Computed values

the gas-phase ion-pair formation e⁻ + EtNH2 → CH2NH2⁺ + CH3⁻ + e⁻ (parent molecule: ethylamine) was studied in B2GP-PLYP-D3(BJ)//ωB97X-D3(BJ) (remark: not checked against measurements), where its thermochemical threshold at 0 K equals 9.67 eV. the gas-phase dissociative electron attachment e⁻ + Ta(O)H → TaH⁻ + O was studied in PBE0-D3(BJ)//ωB97X-D3(BJ) (remark: not checked against measurements; a ground state's spin is unsure), where its thermochemical threshold at 0 K equals 7.22 eV.